When a 2D slab of In2SeS is calculated with HSE06@PBE, the calculated band gap is 2.35 eV.
When Cu4Sr2Ba (Immm, no. 71) is calculated with HSE06, the density of states within about 0.2 eV of the Fermi level is 0.426 states/eV per atom.
When Al2InN2As (P3m1, no. 156) (at the lattice parameters of GaAl2N2As) is calculated with vdW-DF2 (remark: doubtful), the reflectance at 589 nm is 39.85 % and the refractive index at 589 nm is 1.942.
When In2AlNSb2 (F222) is calculated with HSE06, the density of states within about 0.2 eV of the Fermi level is 0.342 states/eV per atom.